First-principles data

formula; symmetry; method; calculated electronic band gap [eV]
Sr2Ba2P2O; I4/mmm, #139; DD-r2SCANH with spin-orbit coupling; 1.51